{"compound": "NbAl3", "space_group": "I4/mmm", "system": "dissolved Sn, rich limits set by the pure elements or spontaneous vacancies, ignoring other compounds", "method": "PBEsol on r2SCAN geometries", "remark": "the same calculation in r2SCAN missed its lab check", "Nb-rich equilibrium activation enthalpy of diffusion via V_Al, with its most stable site as the zero of energy [eV]": 2.27, "activation energy for Al-vacancy-mediated diffusion at equilibrium under Al-rich conditions, referenced to the most stable site [eV]": 2.84}
{"compound": "NiAl", "space_group": "Pm-3m", "system": "dissolved Y, rich limits set by the pure elements or spontaneous vacancies, ignoring other compounds", "method": "optB86b-vdW on r2SCAN geometries", "remark": "the same calculation in r2SCAN missed its lab check", "Ni-rich equilibrium activation enthalpy of diffusion via V_Al, with its most stable site as the zero of energy [eV]": 2.21, "activation energy for Al-vacancy-mediated diffusion at equilibrium under Al-rich conditions, referenced to the most stable site [eV]": 3.27}
{"compound": "RhAl", "space_group": "Pm-3m", "system": "dissolved Mg, rich limits set by the pure elements or spontaneous vacancies, ignoring other compounds", "method": "RPBE on r2SCAN geometries", "remark": "the same calculation in r2SCAN missed its lab check", "Rh-rich equilibrium activation enthalpy of diffusion via V_Al, with its most stable site as the zero of energy [eV]": 2.03, "activation energy for Al-vacancy-mediated diffusion at equilibrium under Al-rich conditions, referenced to the most stable site [eV]": 3.62}
{"compound": "cubic Al2Pt", "space_group": "#225", "system": "Mg solute, rich limits from the elemental reference phases or the onset of spontaneous vacancy formation, neglecting secondary compound phases", "method": "RPBE on r2SCAN geometries", "remark": "the same calculation in r2SCAN missed its lab check", "Pt-rich equilibrium activation enthalpy of diffusion via V_Al, with its most stable site as the zero of energy [eV]": 1.59, "activation energy for Al-vacancy-mediated diffusion at equilibrium under Al-rich conditions, referenced to the most stable site [eV]": 2.91}
{"compound": "cubic Al2Au", "space_group": "#225", "system": "Os solute, rich limits from the elemental reference phases or the onset of spontaneous vacancy formation, neglecting secondary compound phases", "method": "r2SCAN meta-GGA", "remark": "this method missed its lab check", "Au-rich equilibrium activation enthalpy of diffusion via V_Al, with its most stable site as the zero of energy [eV]": 3.89, "activation energy for Al-vacancy-mediated diffusion at equilibrium under Al-rich conditions, referenced to the most stable site [eV]": 6.79}